Calculated properties

AlAgCu2Sc4 (R-3m, no. 166) was studied in DFT-r2SCAN, where its unscreened plasma energy of free electrons equals 3.97 eV, its least unscreened plasma energy over polarisations equals 3.41 eV, its lowest plasmon equals 13.01 eV, its plasmonic quality −ε1/ε2 at 633 nm equals 0.02, its sunlight absorbed by an opaque piece equals 46 % and its daylight through a 10 nm film equals 36 %.
Au3SrGe2 (C2/m, no. 12) was studied in DFT-r2SCAN, where its mean Bader basin volume (Sr) equals 18.6 Å³, its mean Bader basin volume (Au) equals 23.9 Å³ and its mean Bader basin volume (Ge) equals 18.9 Å³.
Within DFT-r2SCAN, CuCa2N2 (I4/mmm, no. 139) is found to have a nearest neighbours (Cu–N) of 1.79 Å and a nearest neighbours (Ca–N) of 2.43 Å.
Within DFT-r2SCAN, Al2Co4La3 (C2/m, no. 12) is found to have a states at the Fermi level of 0.63 per eV per atom.